{"compound": "trigonal GaCsAsH", "space_group": "P3m1", "method": "DFT-r2SCAN", "volume [Å³ per atom]": 24.6}
{"compound": "trigonal ZnCdMgO3", "space_group": "P3m1", "method": "DFT-PBEsol", "remark": "doubtful", "hole mass (harmonic mean over directions) [m_e]": 0.514}
{"compound": "rhombohedral Mg2BaSb2O8", "space_group": "R-3", "method": "PET-OMat-S+D3(BJ) (machine-learned potential)", "lowest optical phonon at the zone centre (negative if imaginary) [cm⁻¹]": 53.51}
{"compound": "tetragonal PdNiRh4La2B2", "space_group": "I4/mmm", "method": "v2-sregTM", "density of states within about 0.2 eV of the Fermi level [states/eV per atom]": 0.164}
{"compound": "MgWRh2", "space_group": "P4/mmm", "system": "+1.5% biaxial strain in the (100) plane", "method": "DFT-HSE06", "remark": "doubtful", "energy relative to the unstrained cell [meV/atom]": 7.829}
{"compound": "tetragonal ScMgNO", "space_group": "P4/mmm", "system": "ε_[001] = -2.4%, uniaxial", "method": "DFT-HSE06", "computed band gap [eV]": 2.00}
{"compound": "monoclinic YLaK2O4", "space_group": "P2/m", "system": "under +2.25% shear between [010] and [001]", "method": "DD-RSH-CAM", "computed band gap [eV]": 6.84}
{"compound": "orthorhombic SnCu2SSe2", "space_group": "Cmc2_1", "method": "DFT-r2SCAN", "lattice constant a [Å]": 11.88, "lattice constant b [Å]": 6.839, "lattice constant c [Å]": 6.547, "density [g/cm³]": 5.442, "mean distance to the nearest neighbour [Å]": 2.362, "mean distance from Se to its 4 nearest neighbours [Å]": 2.452}
{"compound": "cubic GaAuTi", "space_group": "F-43m", "method": "DFT-HSE06", "computed smallest direct gap [eV]": 1.370}
{"compound": "rock-salt SrO", "space_group": "Fm-3m", "system": "ε_[111] = -1.6%, uniaxial", "experiment": "unstrained SrO (cubic, Fm-3m): density 5.1 g/cm³ (298 K); unstrained SrO (rock salt, Fm-3m): a = 5.15 Å", "method": "DFT-r2SCAN", "lattice constant a [Å]": 5.147, "density [g/cm³]": 5.049, "mean distance to the nearest neighbour [Å]": 2.573, "shortest distance from O to its first shell of neighbours [Å]": 2.573, "longest distance from O to its first shell of neighbours [Å]": 2.573, "mean transverse strain [%]": 0.419}
{"compound": "cubic AgCo4Nb", "space_group": "F-43m", "method": "WC", "density of states within about 0.2 eV of the Fermi level [states/eV per atom]": 1.407, "spin polarisation near the Fermi level [%]": -56.96, "largest spin moment on one atom [μB]": 0.867}
{"compound": "MgInGa4O8", "space_group": "F-43m", "method": "DFT-HSE06", "volume [Å³ per atom]": 11.1}